| formula | space group | case | method | electronic DOS in a window of about ±0.4 eV centered on the Fermi energy [states/eV per atom] |
|---|---|---|---|---|
| VAgAu | No. 8 | 1 + 1 superlattice | LAK | 0.521 |